| crystal | symmetry | case | method | result |
|---|---|---|---|---|
| Mg$_2$Rh$_2$Al | P4/mbm, tetragonal | neutral antisite rhodium on the aluminum sublattice ($\mathrm{Rh_{Al}}$), supercell of 40 atoms | HSE | mean density of states in a window of roughly ±0.4 eV centred on E$_F$ 0.189 states/eV per atom |
| ScZr4Se8 | R-3m | neutral Zr vacancy (site 1 of 2), 26-atom cell | r²SCAN | mean radial shift ⟨Δr⟩ of the defect's first neighbours (negative if inward) -0.026 Å; largest atomic shift in the host crystal 0.184 Å |
| Ca$_6$Pd$_5$Ag | - | (010) film, slab thickness ca. 15 Å, Miller indices {110} in the underlying cubic lattice, La substitution at the outermost Ca positions | r²SCAN | theoretical energy gap 0.00 eV |
| CeTiGe | P4/nmm | - | GGA-PBEsol | magnetic moment 0.04 μB/atom |
| Nb$_6$Mo$_5$Al(001) surface | Immm, orthorhombic | 13.6 Å thick film | r²SCAN | average nearest-neighbor distance ⟨d$_{NN}$⟩ 2.721 Å; separation of the film's two opposite outermost atomic planes 11.36 Å; closest atom–atom distance 2.628 Å |
| YPdZn | P$\bar{6}$2m, hexagonal | - | PET-MAD-S 1.6 (machine-learned potential) | ΔE$_f$ -0.79 eV atom⁻¹ |
| Ti$_3$SiO$_8$ | Pm, monoclinic | neutral native silicon interstitial ($\mathrm{Si_{i}}$), supercell of 24 atoms | DD-r2SCANH | theoretical energy gap between occupied and unoccupied states 2.368 eV |
| La3Au2As4 | - | (010) film, about 8 Å thick (on the ordered crystal's own axes) | GGA-PBEsol | unit-cell edge length a 8.783 Å; b 13.76 Å; average nearest-neighbor distance ⟨d$_{NN}$⟩ 2.666 Å; height difference Δz between the highest and lowest atoms 6.673 Å |